compound, symmetry, case, observed, functional, remark, result
CaMnInO4, C2, "double counting: following, kelvin: 600", -, PBEsol+DMFT at 600 K, -, "magnetic ions' share of the states at the poorer edge of the gap by DMFT, taken as 0 if there is no gap or a wide band sets it 59 %"
TmN, "Fm-3m, no. 225", -, -, PBE, 4f levels left out, calculated band gap 0.16 eV
SiC, "P4_2/mnm, no. 136", -, -, PBE, -, net moment 0.00 μB/atom
NaBaH3, "Pm-3m, no. 221", -, -, r2SCAN, -, calculated least direct gap 3.19 eV
TlICl4, "C2/c, no. 15", -, -, r2SCAN, -, energy of formation -0.63 eV/atom
Mn2NiBi2, "P-4m2, no. 115", -, -, r2SCAN, -, volume 21.3 Å³/atom
Fe(OH)2F, "C2, no. 5", -, -, HSE06, -, calculated band gap 4.16 eV
Ta3Os4SiB2, "P4/mbm, no. 127", -, -, PBE, -, net moment 0.00 μB/atom
FeNiB, "Ima2, no. 46", -, -, r2SCAN, -, energy of formation -0.21 eV/atom
C4N6, "Cmce, no. 64", -, -, r2SCAN+rVV10, -, mass that the first step takes up as O2 96.9 %
NaCu3O4, "Pm-3n, no. 223", -, -, r2SCAN, the magnetic order is undecided, largest atomic moment 0.27 μB; magnetisation 0.00 T; size of the spin polarisation at Fermi level 0.0 %; lead of parallel spins over the best other order -3 meV per magnetic atom
TiTcSi, "Pnma, no. 62", -, -, r2SCAN, -, net moment 0.00 μB/atom
SrHfF6, "R-3m, no. 166", -, -, HSE06, -, calculated least direct gap 9.07 eV
ordered K1.5Li1.5P, "R-3m, no. 166", -, -, r2SCAN+rVV10, -, calculated band gap 1.66 eV
LaCo2PtAl5, "I4mm, no. 107", -, -, r2SCAN, -, bulk modulus 121 GPa
Cs2Co2PtSe4, "Fmmm, no. 69", -, -, r2SCAN+rVV10, -, largest atomic moment 1.22 μB; magnetisation 0.00 T; lead of parallel spins over the best other order -35 meV per magnetic atom
Na2PtO3, "C2/m, no. 12", -, -, PBE, -, energy of formation -1.15 eV/atom
hexagonal NiSe, "P6_3/mmc, no. 194", -, "density = 7.2 g/cm³ (hexagonal, 298 K); NiSe (phase not stated): cohesive energy = 728 kJ/mol (heats of formation)", r2SCAN+rVV10, -, density 7.19 g/cm³; energy above competing phases -17 meV/atom; cohesive energy 4.17 eV/atom
Rb3Na2Y5O10, C2/m, -, -, r2SCAN, -, net moment 0.00 μB/atom
LiFeO2, P21, -, "LiFeO2 (cubic, Fm-3m): density = 4.368 g/cm³ (single crystal)", r2SCAN+U, -, density 3.42 g/cm³
NaSrCu2F7, "C2/c, no. 15", -, -, r2SCAN, -, density 4.24 g/cm³; energy above competing phases 33 meV/atom; cohesive energy 4.21 eV/atom
Ca2NH, "Fd-3m, no. 227", -, -, HSE06, -, calculated band gap 2.44 eV
Cs2PbSnF6, "Fm-3m, no. 225", -, -, r2SCAN, -, bulk modulus 47 GPa
Cs2AuAlAs2, P42/m, -, -, r2SCAN, -, net moment 0.00 μB/atom
SrGa2Ge4, "Cmcm, no. 63", -, -, r2SCAN, -, energy of formation -0.30 eV/atom
Ra2SrTeF4, "P4/mmm, no. 123", -, -, r2SCANh, -, volume 24.0 Å³/atom
Sr3FeO5, "Immm, no. 71", -, -, r2SCAN+U, -, energy of formation -2.55 eV/atom
Li3B2O4F, "P2_1, no. 4", -, -, r2SCAN, -, net moment 0.00 μB/atom
ScMgNi2Al4, "Amm2, no. 38", -, -, r2SCAN, -, bulk modulus 104 GPa
Ag2BaSe2, P-3m1, -, -, PBE, -, volume 27.1 Å³/atom
Na2MgSnSe4, "P2/m, no. 10", -, -, r2SCAN+rVV10, -, net moment 0.00 μB/atom
Li2ZrF6, C2/c, -, -, r2SCAN, -, net moment 0.00 μB/atom